formula & space group & system & functional & remark & result \\
\hline
MnHgSeTe & No. 8 & - & LDA & - & maximum site-projected spin moment 4.005 Bohr magnetons \\
ScCuSi & Cmcm & - & r2SCAN+D3(BJ) & - & volume 15.5 Å³ per atom \\
Ag$_2$ZnGa$_2$ & No. 164 & - & HSE12s & - & computed E$_g$ 0.00 eV \\
ScCuOTe & P4/nmm & - & LDA & without LO-TO splitting & highest-frequency Γ mode without LO–TO splitting 534 1/cm \\
Y$_5$Co$_4$Cu & No. 123 & - & PET-OMat-S (machine-learned potential) & - & volume 19.2 Å³ per atom \\
LiIrTe$_2$ & No. 164 & - & BEEF-vdW & - & lowest optical phonon frequency at Γ (imaginary shown as negative) 138.4 1/cm \\
Ti$_3$MoCuNi & No. 139 & - & EAM (force field) & - & VRH shear modulus G 54.56 GPa; Hill-averaged Young's modulus 143.8 GPa; maximum zone-centre phonon frequency ω$_{max}$ of the modelled cell 284.8 1/cm; ν$_{VRH}$ 0.318; v$_L$ (polycrystal) 5.579 km s⁻¹; S-wave velocity of the polycrystalline material 2.881 km s⁻¹ \\
Ta$_2$MoN$_3$ & No. 155 & - & PBEsol+DMFT & - & maximum long-time d-shell magnetic moment in the paramagnetic phase 0.094 Bohr magnetons; maximum instantaneous local moment of a d shell 1.657 Bohr magnetons; quasiparticle mass enhancement 1.056 \\
ordered Cs$_{0.5}$Rb$_{0.5}$HBr$_2$ & No. 97 & lattice fixed to that of CsRbH$_2$Cl$_4$ & PBEsol & - & average high-frequency dielectric constant 3.197; mean long-wavelength refractive index 1.788; extraordinary minus ordinary refractive index -0.184 \\
L12 Pt$_3$In & No. 221 & (111)-plane biaxial strain: +1.6% & HSE06 & - & density of electronic states g(E) within roughly 0.2 eV on either side of the Fermi level 0.582 states/eV per atom; mean Fermi velocity ⟨v$_F$⟩ 4.894 10⁵ m/s; strain energy per atom 8.069 meV per atom; average of the two in-plane principal stresses (tension taken as positive) 4.854 GPa \\
Au$_3$Ag$_2$ & No. 12 & 4 GPa & WC & - & density of electronic states g(E) within roughly 0.2 eV on either side of the Fermi level 0.253 states/eV per atom \\
SrO3 & Aea2 & at 10 GPa & HSE06 & - & computed E$_g$ 4.67 eV \\